- rubidium tribromide (space group Pnma): r2SCAN+rVV10 modulus of elasticity in shear 6 GPa, Young's modulus of elasticity 15 GPa
- TbPd₄In₃ (space group Im3̄m): PBE modulus of elasticity in shear 23.7 GPa, Young's modulus of elasticity 66 GPa
- zircon-type cerium vanadate: PBE modulus of elasticity in shear 40.2 GPa, Young's modulus of elasticity 106 GPa
- ScCo₃C (space group Cmcm): r²SCAN modulus of elasticity in shear 63 GPa, Young's modulus of elasticity 168 GPa
- Mg₂Cu₃Zn (space group R3̄m): PBE modulus of elasticity in shear 37.6 GPa, Young's modulus of elasticity 99 GPa
- potassium aurate (space group Pmmm): r2SCAN+rVV10 modulus of elasticity in shear 28 GPa, Young's modulus of elasticity 73 GPa
- Na₂PtH₄ (space group I4/mmm): PBE modulus of elasticity in shear 12.4 GPa, Young's modulus of elasticity 32 GPa
- ScRe₃Si₈ (space group P4/mmm): r²SCAN modulus of elasticity in shear 145.8 GPa, Young's modulus of elasticity 353 GPa
- PrPt2Si2 (space group P4/nmm): PBE modulus of elasticity in shear 52.3 GPa, Young's modulus of elasticity 140 GPa
- ZrHgGa (space group Cmmm): r²SCAN modulus of elasticity in shear 48 GPa, Young's modulus of elasticity 125 GPa
- Sm₅Ru₂ (space group C2/c): PBE modulus of elasticity in shear 22.6 GPa, Young's modulus of elasticity 60 GPa
- NbNi₆Sb (space group Pmm2): r²SCAN modulus of elasticity in shear 65 GPa, Young's modulus of elasticity 177 GPa